First-principles data

Calculations on a (111)-oriented surface of Fe3Sn (Pm-3m) (8.6 Å thin film) with TM yield a work function φ of 4.52 eV.
Calculations on a (100)-oriented surface of TiV3 (P4/nmm) (8.9 Å thin film) with BEEF-vdW yield a work function φ of 3.73 eV.
Calculations on a film, in (0001) orientation, of HfTa2Nb2 (ca. 10 Å thick, in the ordered crystal's own setting, outermost Ta sites occupied by Mo) with rev-vdW-DF2 yield a work function φ of 4.51 eV.
With r2SCAN meta-GGA, we obtain for the (111) surface of AuCu3-type YTl3 (Pm-3m) (5.4 Å film) a work function φ of 3.54 eV.
With N12, we obtain for a (100)-oriented surface of Nb2Fe (I4/mmm) (7.8 Å thin film) a work function φ of 3.63 eV.
With HSE06 hybrid DFT, we obtain for a film, in (0001) orientation, of Ti6Al2O (ca. 9 Å thick, in the ordered crystal's own setting, outermost Ti sites occupied by Sn) a work function φ of 4.21 eV.
With DFT (PBEsol), we obtain for a (311)-oriented surface of fluorite-type PtIn2 (3.8 Å thin film) a work function φ of 3.84 eV.
Calculations on a (100)-oriented surface of Ti6IrCo (I4/mmm) (8.5 Å thin film) with DFT (PBEsol) yield a work function φ of 4.03 eV.
With optB88-vdW, we obtain for a (110)-oriented surface of CrB-type YGe (7.9 Å thin film) a work function φ of 2.65 eV.
Calculations on a (001)-oriented surface of RhBiSe (P2_13) (9.4 Å thin film) with vdW-DF-cx yield a work function φ of 4.61 eV.
With r2SCAN meta-GGA, we obtain for a (11-20)-oriented surface of BaAuO2 (R-3m) (10.4 Å thin film) a work function φ of 4.52 eV.
With TM, we obtain for a (100)-oriented surface of Hf3Zr2Mn (Cmmm) (4.9 Å thin film) a work function φ of 3.79 eV.
Calculations on a (100)-oriented surface of SrSiAs2O8 (C2/m) (7.9 Å thin film) with DFT (PBEsol) yield a work function φ of 7.33 eV.
With SOGGA, we obtain for a (110)-oriented surface of FeNi5 (P4/mmm) (10.4 Å thin film) a work function φ of 4.85 eV.
With rev-vdW-DF2, we obtain for the (11-20) surface of TiPo (P63/mmc) (9.3 Å film) a work function φ of 4.01 eV.
With DFT-LDA, we obtain for the (110) surface of Sn (Pa-3) (4.2 Å film) (remark: doubtful: the cells may differ in a second way, such as a distortion that only some of them made, so their differences needn't come from the stated change) a work function φ of 4.63 eV. Measurements on Sn (I41/amd) find a work function of 4.43 eV (contact potential difference).
Calculations on a (10-11) film of ZrB2 (about 13 Å thick, with Hf for the outermost Zr) with HSE06 hybrid DFT yield a work function φ of 4.35 eV.
Calculations on a film, in (101) orientation, of Sr3Co2O4Cl2 (thickness ~8 Å, Mn replacing the outermost Co atoms) with r2SCAN meta-GGA (remark: doubtful) yield a work function φ of 3.10 eV.
Calculations on the (110) surface of Au8Ag (I4/mmm) (12.2 Å film) with HSE06 hybrid DFT yield a work function φ of 4.94 eV.
With DFT (PBEsol), we obtain for a (10-10)-oriented surface of Fe7Co2 (P-3m1) (3.4 Å thin film) a work function φ of 4.39 eV.
Calculations on a (110)-oriented surface of ordered Ta0.1Nb0.9 (P4/mmm) (9.2 Å thin film) with HSE06 hybrid DFT yield a work function φ of 4.76 eV.
With BEEF-vdW, we obtain for a (001)-oriented surface of Sc5BiSe4 (Immm) (9.7 Å thin film) a work function φ of 3.42 eV.
Calculations on a (0001)-oriented surface of Mn2Ga2Si (P-3m1) (14.9 Å thin film) with DFT (PBEsol) yield a work function φ of 4.50 eV.
With r2SCAN meta-GGA, we obtain for a film, in (0001) orientation, of Co3Pd (film thickness ~8 Å) a work function φ of 4.92 eV.
With vdW-DF2, we obtain for the (001) surface of TiCuSb (I4/mmm) (20.1 Å film) a work function φ of 4.22 eV.
Calculations on a (001)-oriented surface of Sc2Zr2N3 (C2/m) (10.9 Å thin film) with r2SCAN meta-GGA yield a work function φ of 3.48 eV.
Calculations on a (110)-oriented surface of B2 LaAg (13.3 Å thin film) with r2SCAN+SOC yield a work function φ of 2.87 eV.
With r2SCAN+SOC, we obtain for a (110)-oriented surface of Y4AgAl3 (P4/mmm) (10.0 Å thin film) a work function φ of 3.33 eV.
Calculations on the (11-20) surface of Li2UN2 (P-3m1) (3.4 Å film) with PBEsol+SOC yield a work function φ of 2.66 eV.
With DFT (PBEsol), we obtain for the (001) surface of Ti5CN4 (I4/mmm) (10.6 Å film) a work function φ of 2.88 eV.
With r2SCAN meta-GGA, we obtain for the (110) surface of Zr6C3O2 (C2/m) (9.4 Å film) a work function φ of 3.29 eV.
With BEEF-vdW, we obtain for a (010)-oriented surface of Mg2YAu (Cmcm) (15.2 Å thin film) a work function φ of 3.17 eV.